Simulation summary

SrAg<sub>2</sub>S<sub>2</sub> (P-3m1) by r2SCAN meta-GGA → nearest neighbours (Ag–S) 2.66 Å, nearest neighbours (Sr–S) 2.99 Å
ordered MgTe<sub>0.8</sub>Se<sub>0.2</sub> (P3m1) by r2SCAN+rVV10 → nearest neighbours (Mg–Se) 2.56 Å, nearest neighbours (Mg–Te) 2.77 Å
copper oxyselenite-II by r2SCAN meta-GGA → nearest neighbours (Se–O) 1.70 Å, nearest neighbours (Cu–O) 1.92 Å
BaGa4O7 (C2/c) by r2SCAN meta-GGA → nearest neighbours (Ga–O) 1.80 Å, nearest neighbours (Ba–O) 2.68 Å
Lu<sub>3</sub>TaO<sub>7</sub> (C222<sub>1</sub>) by r2SCAN meta-GGA → nearest neighbours (Ta–O) 1.91 Å, nearest neighbours (Lu–O) 2.17 Å
ordered BaAgAs<sub>0.5</sub>P<sub>0.5</sub> (P-6m2) by r2SCAN+rVV10 → nearest neighbours (Ag–As) 2.63 Å, nearest neighbours (Ag–P) 2.63 Å, nearest neighbours (Ba–P) 3.42 Å
Rb2AgTaS4 (Fddd) by r2SCAN+rVV10 → nearest neighbours (Ta–S) 2.29 Å, nearest neighbours (Ag–S) 2.54 Å, nearest neighbours (Rb–S) 3.42 Å
TlSmTe<sub>2</sub> (R-3m) by r2SCAN+rVV10 → nearest neighbours (Sm–Te) 3.14 Å, nearest neighbours (Tl–Te) 3.43 Å
AgInGeTe4 (I-4) by r2SCAN+rVV10 → nearest neighbours (Ge–Te) 2.61 Å, nearest neighbours (Ag–Te) 2.80 Å, nearest neighbours (In–Te) 2.82 Å
bismuth selenobromide (Pnma) by r2SCAN+rVV10 → nearest neighbours (Bi–Se) 2.73 Å, nearest neighbours (Bi–Br) 3.06 Å
Na<sub>3</sub>MoN<sub>3</sub> (Cc) by r2SCAN meta-GGA → nearest neighbours (Mo–N) 1.80 Å, nearest neighbours (Na–N) 2.33 Å
Zn<sub>2</sub>GaTaN<sub>4</sub> (Pmn2<sub>1</sub>) by r2SCAN meta-GGA → nearest neighbours (Ga–N) 1.94 Å, nearest neighbours (Ta–N) 1.94 Å, nearest neighbours (Zn–N) 2.02 Å
Gd3(BO3)S3 (P-1) by r2SCAN meta-GGA → nearest neighbours (B–O) 1.37 Å, nearest neighbours (Gd–O) 2.27 Å, nearest neighbours (Gd–S) 2.76 Å
Bi10O12(SeO4)3 (C2) by r2SCAN meta-GGA → nearest neighbours (Se–O) 1.65 Å, nearest neighbours (Bi–O) 2.08 Å
CaPt<sub>3</sub>O<sub>6</sub> (Cmmm) by r2SCAN meta-GGA → nearest neighbours (Pt–O) 1.99 Å, nearest neighbours (Ca–O) 2.31 Å
trirutile lithium hexafluorogermanate by r2SCAN meta-GGA → nearest neighbours (Ge–F) 1.80 Å, nearest neighbours (Li–F) 2.00 Å
K2MgH4 (I4/mmm) by r2SCAN meta-GGA → nearest neighbours (Mg–H) 2.00 Å, nearest neighbours (K–H) 2.80 Å
Li<sub>3</sub>AuO<sub>3</sub> (P4<sub>2</sub>/mnm) by r2SCAN meta-GGA → nearest neighbours (Li–O) 1.91 Å, nearest neighbours (Au–O) 1.99 Å
Ba<sub>4</sub>SnTe<sub>5</sub> (I4) by r2SCAN+rVV10 → nearest neighbours (Sn–Te) 2.96 Å, nearest neighbours (Ba–Te) 3.46 Å
Ga(SO4)F (C2/c) by r2SCAN meta-GGA → nearest neighbours (S–O) 1.47 Å, nearest neighbours (Ga–F) 1.90 Å
Nd<sub>3</sub>NS<sub>3</sub> (Pnma) by r2SCAN meta-GGA → nearest neighbours (Nd–N) 2.28 Å, nearest neighbours (Nd–S) 2.83 Å
CsAlO2 (Fd-3m) by r2SCAN meta-GGA → nearest neighbours (Al–O) 1.76 Å, nearest neighbours (Cs–O) 3.37 Å
Er<sub>2</sub>Y<sub>5</sub>Pd<sub>2</sub>Te<sub>2</sub> (Imm2) by r2SCAN meta-GGA → nearest neighbours (Er–Pd) 2.81 Å, nearest neighbours (Y–Pd) 2.90 Å, nearest neighbours (Y–Te) 3.13 Å, nearest neighbours (Er–Te) 3.18 Å
CuHg2AlTe4 (Pmn21) by r2SCAN+rVV10 → nearest neighbours (Cu–Te) 2.55 Å, nearest neighbours (Al–Te) 2.62 Å, nearest neighbours (Hg–Te) 2.82 Å